{"compound": "Ga7AlSb8", "space_group": "Pmm2, orthorhombic", "system": "-1.6% biaxial strain in the (001) plane", "method": "GGA-PBEsol", "a-axis lattice constant [Å]": 4.265, "lattice parameter b [Å]": 8.531, "unit cell dimension c [Å]": 12.38, "volumetric mass density [g/cm3]": 5.492, "average nearest-neighbor distance [Å]": 2.632, "d_min(Sb–first shell) [Å]": 2.629}
{"compound": "Mg2AuAg", "space_group": "Fm-3m", "method": "LDA", "a-axis lattice constant [Å]": 6.439, "volumetric mass density [g/cm3]": 8.795, "average nearest-neighbor distance [Å]": 2.788, "d_min(Mg–first shell) [Å]": 2.788, "largest Mg–ligand distance in the first coordination shell [Å]": 2.788}
{"compound": "Cr2FeCoO6", "space_group": "R3", "system": "+1% biaxial strain in the (11-20) plane", "method": "GGA-PBEsol", "a-axis lattice constant [Å]": 4.923, "unit cell dimension c [Å]": 13.59, "volumetric mass density [g/cm3]": 5.552, "average nearest-neighbor distance [Å]": 1.917, "d_min(Co–first shell) [Å]": 1.945, "largest Co–ligand distance in the first coordination shell [Å]": 2.017}
{"compound": "TaRuC2", "space_group": "P-6m2, hexagonal", "system": "at 3 GPa", "method": "GGA-PBEsol", "a-axis lattice constant [Å]": 3.017, "unit cell dimension c [Å]": 5.175, "volumetric mass density [g/cm3]": 12.45, "average nearest-neighbor distance [Å]": 2.150, "avg. NN distance at the Ru site (6 neighbors) [Å]": 2.129}